First-principles data

| Crystal | Space group | Case | Theory | Remark | Result |
|---|---|---|---|---|---|
| Cd adatom on suspended graphene with a V4 vacancy (a C atom plus its three nearest neighbours) | - | - | RPBE on r2SCAN+rVV10 geometries | the same calculation in r2SCAN+rVV10 missed its lab check | binding energy at the most stable site, relative to the free atom (positive = bound) -0.14 eV; energy of the lowest-energy site referenced to the adatom on the pristine sheet 0.03 eV |
| amorphous In-Ga-Zn oxide (In:Ga:Zn = 3:1:2) | - | O atom (neighbours Ga at 1.86 Å (which has 5 O), Zn at 1.96 Å (4 O), In at 2.08 Å (6 O); 2.16 Å from the defect) at an O vacancy (charge +2; the missing O was bonded to 2 In and 1 Ga; nearest metals In at 2.2 Å, In at 2.5 Å, Ga at 3.0 Å, Ga at 3.1 Å and In at 3.3 Å) | r2SCAN with half a core hole | such values missed their lab check; a learned potential made the glass; includes a lasting rearrangement of the glass | E_onset(with defect) − E_onset(without defect) for the same atom's O K-edge absorption -0.62 eV; O K-edge XAS spectral centroid relative to that of the same atom in the absence of the defect 0.18 eV |
| α-Al2O3 | R-3c | Ge on Al's site, charge +1, no free-carrier scattering, 1e20 defects/cm³, averaged over directions | HSE06 (partly with r2SCAN force constants) + T-matrix and Boltzmann transport | the same calculation in r2SCAN missed its lab check on dopants that give free carriers; the defect's scattering is probably a little low | phonon thermal conductivity at room temperature with defect-induced force-constant changes but no mass difference 36.4 W/mK |
| one N atom replacing one O atom in a-InGaZnO₄ cooled at a rate of 270 K ps⁻¹ | - | O site, original bond lengths 1.88 Å (Ga), 2.08 Å (In), 2.28 Å (Zn), 2.36 Å (In) | HSE06 | a learned potential made the glass; not checked against measurements, and a related check on crystals missed; a single hole may be bound too weakly; one site in one model | (0/−) defect level below the bottom of the conduction band 1.14 eV; (0/−) defect level above the top of the valence band 1.46 eV |
| the aqueous cleavage of the Mo-O bond of MoO2(OH)-OMoO2OH (a cluster model of MoO3) by HBr | - | 3 further explicit waters, etchant at 1 mol/L, its parts already together, a path on which the metal first binds the new group | PBE0-D3(BJ)/SMD//B3LYP-D4 | this method missed its lab check; the change with temperature is unreliable; the vibrations don't confirm a saddle; the metal has fewer neighbors than in many solids, so may react far more easily than its film; the metal may hold too few waters; ωB97M-V's barriers on metals are below measured ones; forms with a further bridge, which can be much lower, were left out | log10 of the pseudo-first-order Eyring rate constant per bond in s⁻¹ at 80 °C and 1 mol/L preassociated etchant 6.0 |
| amorphous Ga₂O₃ (a-Ga₂O₃) | - | Ga atom (neighbours O at 1.76, 1.83, 1.86 and 1.90 Å; nearest metal Ga at 2.71 Å; 3.0 Å from the defect) at an O vacancy (charge +2; the missing O was bonded to 3 Ga; nearest metals Ga at 2.1 Å, Ga at 2.4 Å, Ga at 3.0 Å, Ga at 3.2 Å and Ga at 3.5 Å) | r2SCAN ΔSCF | not checked against measurements; a learned potential made the glass; the structure isn't a minimum in HSE06; includes a lasting rearrangement of the glass; without the cell's charged background, about 0.2 eV higher per unit of positive charge | core-electron binding energy shift ΔCEBE of Ga 2p from the Ga mean in the defect-free film 0.40 eV |
| Si-I | - | single vacancy (VSi), charge -1, spin 1/2, about C2v symmetry, nucleus: Si with 4 Si at 2.35 to 2.36 Å, 3.99 Å from the atom with the most spin, mean of 4 alike | r2SCAN on HSE06 geometries | not the lowest state that a search found; the ground state is unsure; the isotropic part lacks core polarization | ²⁹Si Fermi contact term -13.2 MHz; b(²⁹Si) (A∥ = a + 2b) -2.17 MHz |
| interfacial Co at coincident Cu(001)/TiN(001) | - | one impurity atom per 0.83 nm², near-coincidence match of 13:9 surface cells, in-plane rotation 33.7°, misfit accommodated by straining TiN 1.5% and 1.5% | r2SCAN | not checked against measurements; an idealized interface, with no sites tried inside the TiN | ΔE_seg^s, bulk Cu substitutional site → TiN fracture surface (negative if segregation is favored) 2.04 eV |
| sinoite (Si₂N₂O) | - | O on the N site adjacent to O on the N site (ON–ON), charge state -2 | r2SCAN | such values missed their lab check | O 1s EB(defective) − EB(pristine) in the initial-state picture for an atom 0.7 Å from the defect centre -2.43 eV; O 1s EB(defective) − EB(pristine) in the initial-state picture for an atom 1.9 Å from the defect centre -1.75 eV; N 1s EB(defective) − EB(pristine) in the initial-state picture for an atom 2.3 Å from the defect centre -1.74 eV; O 1s EB(defective) − EB(pristine) in the initial-state picture for an atom 2.3 Å from the defect centre -1.08 eV; N 1s EB(defective) − EB(pristine) in the initial-state picture for an atom 2.6 Å from the defect centre -1.50 eV; O 1s EB(defective) − EB(pristine) in the initial-state picture for an atom 2.7 Å from the defect centre -1.82 eV |
| bare (001)-oriented monoclinic WO₃ surface | - | ordered monolayer of the carboxylic acid C7H6O2 (R-COOH → RCOO* + H*, R = phenyl, H* on a surface anion), 1.84 × 10¹⁴ molecules/cm², 1 per cell | rev-vdW-DF2 | this kind of calculation missed its lab check; such changes were mostly too negative; protons moved, so the layer isn't quite the equation's product | vacuum level shift ΔE_vac on coating, excluding band bending -1.77 eV |
| wurtzite-type AlN substituted with magnesium on 12.5% of the cation sites and compensating nitrogen vacancies on 4.17% of the nitrogen sites | - | stress-free, Al₄₂Mg₆N₄₆ SQS supercell, one configuration | LDA | the same calculation in r2SCAN+rVV10 missed its lab check | thickness coupling coefficient kt² 11.4 % |
| Co at the coincidence interface of Ru(0001) with Ti(0001) | - | one solute atom per 1.01 nm², matched at 16:13 surface cells, rotated by 13.9°, Ti strained by 2.2% and 2.2% | RPBE | the same calculation in r2SCAN missed its lab check; an idealized interface, with no sites tried inside the Ti; the conductor would break within itself first | ΔW_sep per solute atom (Rice-Wang), solute on the Ru fracture surface, negative for embrittlement 0.25 eV |